Simulation summary

bare Cu(111), surface Cu atom (bonded to 9 Cu, and to Cl of the adsorbate; level with the adsorbate-free surface's top heavy atom; one of 3 alike) beside reacted SiCl2 (split into ClSi (on Cu) and Cl (on Cu)), coverage 1.14 per nm²
functional: r²SCAN+rVV10
remark: other products may be lower
shortest bond length Cu-Cu: 2.48 Å
longest bond length Cu-Cu: 2.62 Å
bond length Cu-Cl (to the adsorbate): 2.35 Å